At the optB88-vdW level, Pd3Au (space group Cmmm) (remark: doubtful) shows a mean magnitude of the group velocity on the Fermi surface of 2.636 10⁵ m/s.
According to r2SCAN+SOC, Al2NbHf3C2 (space group P3m1) has a mean density of states in a window of roughly ±0.2 eV centred on EF of 0.318 states/eV per atom.
At the hybrid DFT (HSE06) level, AlIn2N3 (space group P-3m1) (pressurized to 9 GPa) shows a calculated Eg (direct) of 2.654 eV.
According to r2SCAN+rVV10, Sn2CdO2Cl2 (space group C2/m) has a mean distance between the cadmium site and the 2 closest atoms of 2.253 Å.
According to DFT (r2SCAN), Al5CuRh4 (space group P-6m2) has an atomic volume of 13.9 Å3/atom.
According to DFT (PBEsol), Ga4ZnP4S (space group R3m) (+0.5% (11-20) biaxial strain) has an atomic volume of 20.1 Å3/atom.
According to DFT (r2SCAN), Rb6Cl2IBr3 (space group C2) has a density of 3.190 g/cm³, a mean nearest-neighbor separation of 3.377 Å, an a of 8.472 Å, a lattice parameter b of 14.66 Å, a unit-cell parameter c of 8.467 Å and a lattice angle β of the conventional cell of 109.8 deg.
According to SG4, AlLa2Mg (space group Fm-3m) (remark: without LO-TO splitting) has a highest phonon wavenumber at q = 0 (without LO–TO splitting) of 208 cm-1.
At the r2SCAN+D3(BJ)-ATM level, VCa2O4 (space group Fd-3m) shows an atomic volume of 13.1 Å3/atom.
According to hybrid DFT (HSE06), HfSnK2Se4 (space group P2/m) ([100]–[010] shear strain: +1.12%) has a calculated Eg (direct) of 0.791 eV.
At the DFT (r2SCAN) level, AuNi5 (space group P4/mmm) shows a lowest Γ-point phonon frequency excluding acoustic modes (imaginary reported as negative) of 74.51 cm-1.
At the DFT (PBEsol) level, ordered Sc0.5Al0.25Ga0.25N (space group C2/m) (-1.2% (001) biaxial strain) shows an atomic volume of 9.9 Å3/atom.
According to DFT (r2SCAN), AgNi2Ge (space group P4/mmm) has an enthalpy of formation of 0.09 eV/atom.
According to DFT (PBEsol), Bi2SrBaO2S3 (space group Cm) has an atomic volume of 23.1 Å3/atom.
According to hybrid DFT (HSE06), ordered In0.625Al0.375P (space group Cm) has an enthalpy of formation of -0.47 eV/atom.
At the r2SCAN50 level, ordered Ba0.25Sr0.75Cl2 (space group Pm-3m) shows a calculated band gap of 9.32 eV.
At the MACE-MPA-0 (machine-learned potential) level, SnZr3H (space group Pm-3m) (remark: doubtful: the cell is unstable against strain in DFT) shows a G_VRH of 42.95 GPa, a polycrystalline Young's modulus (Hill) of 116.3 GPa, an elastic tensor component C11 of 159.3 GPa, an elastic tensor component C12 of 120.1 GPa, an elastic tensor component C44 of 72.02 GPa and a Poisson's ratio νH in the Hill approximation of 0.354.
At the DFT (r2SCAN) level, CuPtF6 (space group R-3) (+1% uniaxial strain along [0001]) shows an a of 4.918 Å, a unit-cell parameter c of 13.89 Å, a density of 6.381 g/cm³, a mean nearest-neighbor separation of 1.957 Å, a minimum first-shell coordination distance d_min of Pt of 1.953 Å and a maximum distance from Pt to its first-shell neighbors of 1.953 Å.
At the MACE-MPA-0 (machine-learned potential) level, HgZn4SSe4 (space group R3m) shows a lowest Γ-point phonon frequency excluding acoustic modes (imaginary reported as negative) of 23.01 cm-1.
At the HISS level, Mg5S4Te (space group I-4m2) (-2% biaxial strain in the (001) plane) shows a calculated band gap of 2.70 eV.
At the r2SCAN-L level, GaAgPd4P (space group P4/mmm) (using the Pd4CuGaP cell parameters) shows a mean density of states in a window of roughly ±0.2 eV centred on EF of 0.474 states/eV per atom.
At the DFT (PBEsol) level, Lu2TeSeH2 (space group P-6m2) (1 + 1 superlattice) shows a compression modulus of 87 GPa.
According to vdW-DF-cx, AgAlSeS (space group I212121) has a Γ-point frequency of the computational cell's topmost phonon branch of 430.4 cm-1.
At the r2SCAN+rVV10 level, TiZr2Se6 (space group C2/m) (remark: without LO-TO splitting) shows a highest phonon wavenumber at q = 0 (without LO–TO splitting) of 274 cm-1.